We ran PBEsol on monoclinic K2HfF6 (potassium hafnium fluoride) (C2/c) (remark: doubtful) and found that its direction-averaged hole mass m_h (harmonic mean) is 7.617 m_0.
When cubic AgNbO3 (silver metaniobate) (Pm-3m) (on the lattice of NaNbO3) is calculated with BLYP (remark: doubtful: the differences between the cells may be largely numerical noise or rounding), the direction-averaged hole mass m_h (harmonic mean) is 1.642 m_0.